{"compound": "MgZnSe2", "space_group": "No. 115", "system": "B_Se, atomically ordered alloy", "method": "DFT-HSE06", "remark": "this charge state isn't settled", "d_NN(B–Se) at q = +3 [Å]": 2.08, "magnitude of the B displacement from its lattice site for defect charge +3 [Å]": 2.35, "d_NN(B–Zn) at q = 0 [Å]": 2.08, "magnitude of the B displacement from its lattice site for defect charge 0 [Å]": 0.40, "d_NN(B–Zn) at q = -2 [Å]": 2.02, "magnitude of the B displacement from its lattice site for defect charge -2 [Å]": 0.06}